DFT results

When the (111) face of cesium bismuth fluoride (Cs2BiF6) (Fm-3m) (10.7 Å film) is calculated with DFT-PBEsol, the work function is 5.61 eV. We ran WC on a Cu_Ge center in thortveitite-type indium germanate (1 in 6) (remark: doubtful: it includes the strain energy of another functional's geometry) and found that its substitution energy is 6.19 eV. When Bi substituting for Ti in LiNbO3-type ZnTiO3 (R3c) (1 in 8) is calculated with DFT-r2SCAN, the net spin moment of the cell is 1 μB and the largest spin moment on one atom is 0.142 μB. We ran DFT-PBEsol on Au substituting for V in V2GaC (P63/mmc) (1 in 16) and found that its density of states within about 0.4 eV of the Fermi level is 0.596 states/eV per atom. When a neutral Sc_Ga center in Sc3Co2Ga intermetallic (P4/mmm) (24-atom cell) is calculated with DFT-r2SCAN (remark: doubtful), the net spin moment of the cell is 5.216 μB. We ran HSE12s on the (100) face of cesium platinum hydride (Cs2PtH4) (P4_2/mnm) (9.1 Å film) and found that its theoretical band gap is 3.93 eV. We ran DFT-PBEsol on a neutral Ti_Au center (site 2 of 5) in TiAu9 intermetallic (C2/m) (30-atom cell) and found that its density of states within about 0.4 eV of the Fermi level is 0.468 states/eV per atom. We ran SG4 on Ru7Rh2Ni intermetallic (P3m1) and found that its density of states within about 0.4 eV of the Fermi level is 1.027 states/eV per atom. We ran DFT-r2SCAN on a neutral B_i center in RuIr6Ga intermetallic (P4/mmm) (32-atom cell) and found that its largest shift of a host atom is 0.133 Å. We ran HSE06+D3 on Hf3ZrS8 (R-3m) and found that its energy of mixing from HfS2 and ZrS2 in the R-3m structure is 0.831 meV/atom. We ran r2SCAN+SOC on the (101) face of titanium tungsten germanide (Ti2WGe2) (P4/mbm) (12.3 Å film) and found that its density of states within about 0.2 eV of the Fermi level is 0.547 states/eV per atom. We ran DFT (LDA) on the (010) face of AgGa2Al3 intermetallic (C2/m) (8.7 Å film) and found that its work function is 4.04 eV. When an Y4SiSe3(100) slab (I4/mmm) (14.3 Å film) is calculated with MACE-MPA-0 (machine-learned potential), the surface energy is 0.62 J/m². We ran PET-OMat-S (machine-learned potential) on a Ru_Fe center in iron nickel phosphide (FeNi5P) (P4/mmm) (1 in 4) and found that its substitution energy is 0.96 eV. We ran DFT-PBEsol on Nb4VMo3Cr16 intermetallic (P-43m) and found that its formation energy is 0.04 eV per atom. When potassium praseodymium telluride (KPrTe2) (R-3m) is calculated with HSEsol, the theoretical band gap is 0.00 eV. When a Cu_Ca center in tricalcium uranate (Ca3UO6) (R-3) (1 in 12) is calculated with LDA+U, the net spin moment of the cell is 1 μB and the largest spin moment on one atom is 0.529 μB. When a neutral La_Sr center in strontium lanthanum titanium oxide (SrLaTi2O6) (Pmn2_1) (40-atom cell, from the pure elements) is calculated with MACE-MPA-0 (machine-learned potential), the formation energy is -0.35 eV. We ran optB88-vdW on the (110) face of Sc2ZrPd3 intermetallic (P4/mmm) (9.1 Å film) and found that its work function is 3.32 eV. We ran DFT-HSE06 on the (11-20) face of cesium lutetium telluride (CsLuTe2) (P6_3/mmc) (4.4 Å film) and found that its theoretical smallest direct gap is 2.958 eV. When a neutral V_Ge center in lithium zinc germanate (Li2ZnGeO4) (Pmn2_1) (32-atom cell, from the pure elements) is calculated with PET-OMat-S (machine-learned potential), the formation energy is 11.13 eV. When a neutral O_i center in InGa5P3As3 (Pmm2) (24-atom cell, from the pure elements) is calculated with r2SCAN+rVV10 (remark: doubtful: it includes the strain energy of another functional's geometry), the formation energy is -1.54 eV. When Au substituting for Pt in Nb2PtSi2 (P4/mbm) (1 in 6) is calculated with DFT-PBEsol, the density of states within about 0.4 eV of the Fermi level is 0.556 states/eV per atom. We ran DFT-PBEsol on titanium niobium molybdenum silicide (Ti4NbMoSi2) (Pm) and found that its theoretical band gap is 0.00 eV.